DFT results

When TiSi$_4$C$_5$ (R3m) (-1% (0001) biaxial strain) is calculated with GGA-PBEsol, the hole conductivity effective mass (directional harmonic mean) is 0.800 mₑ, the strain energy per atom is 3.551 meV per atom and the average in-plane stress (σ$_{xx}$ + σ$_{yy}$)/2 (tensile > 0) is -5.305 GPa.

We ran GGA-PBEsol on PbGe$_4$Se$_3$Te$_2$ (R3m) (+1.2% (0001) biaxial strain) and found that its hole conductivity effective mass (directional harmonic mean) is 0.124 mₑ, its strain energy per atom is 1.957 meV per atom and its average in-plane stress (σ$_{xx}$ + σ$_{yy}$)/2 (tensile > 0) is 1.100 GPa.

We ran DFT-LDA on BaCaHf$_2$O$_6$ (I4mm) (remark: doubtful) and found that its hole conductivity effective mass (directional harmonic mean) is 1.452 mₑ.

When TiSi$_7$C$_8$ (P3m1) (-4.5% (0001) biaxial strain) is calculated with DFT-LDA (remark: doubtful: the gap is so narrow that the bands may be inverted), the hole conductivity effective mass (directional harmonic mean) is 0.858 mₑ.